First-principles data

| crystal | space group | case | method | result |
|---|---|---|---|---|
| Zn2Mo3O8(10-10) surface | #186 | slab: large | the study of adsorption in HSE06 (starting from r2SCAN+rVV10's structures) | HSE06 adsorption energy of CO -0.47 eV |
| CsLaIr4Ge2Si2 | P4mm | (001) surface, another cut | r2SCAN | surface energy per unit area 0.47 J/m2 |
| Na8SiO6 | #185 | - | HSE06 | calculated smallest direct gap 3.60 eV |
| Sc12Co2IrInSi2 | #71 | - | r2SCAN | bulk modulus 82 GPa |
| CsSc12Si2Te12 | #164 | - | r2SCAN+rVV10 | total magnetic moment per atom 0.00 μB/atom |
| RuOs2Te6 | #61 | - | r2SCAN+rVV10 | rigidity modulus 96 GPa; E-modulus 234 GPa |
| CsTa3O6 | #148 | - | r2SCAN+rVV10 | mass density 7.59 g/cc; formation energy ΔEcp relative to the most competing phases 147 meV/atom; atomization energy per atom 6.96 eV per atom |
| CuGaTeS | #9 | - | HSE06 with spin-orbit coupling | calculated bandgap 1.60 eV |